compound & symmetry & system & functional & remark & electron effective mass [m_e] \\
\hline
SrNb$_2$O$_6$ & #123 & (001) plane strained biaxially by +0.75% & r2SCAN meta-GGA & doubtful & 0.43 \\
PbZrO$_2$Se & #99 & +2% biaxial (100) strain at constant perpendicular cell length & GLLB-SC & - & 0.55 \\
ordered CdSe$_{0.2}$Te$_{0.8}$ & #44 & - & DFT-LDA & - & 0.05 \\
Bi$_2$ScSbSe$_2$Te$_4$ & - & 2D sheet, biaxial strain ε$_∥$ = +6% & GLLB-SC & - & 0.22 \\
TiSiO4 & Cc & - & r2SCAN meta-GGA & doubtful & 3.84 \\
Al$_2$GaInSb$_4$ & P-4m2, No. 115 & - & DFT (PBE) & doubtful: the gap is so narrow that the bands may be inverted & 0.02 \\
ordered MoS$_{0.75}$Te$_{1.25}$ & #8 & -3.6% [010] uniaxial strain, lateral dimensions fixed & rVV10 & - & 0.59 \\
Al3GaS6 & R3 & - & DFT (PBEsol) & - & 0.72 \\